DFT results

Crystal, Space group, Method, Remark, Mixing energy relative to Li2O and K2O in the Fm-3m structure [meV/atom]
K3LiO2, Pn-3m, r²SCAN, doubtful: the cell and its end members may not have kept one structure, 261.2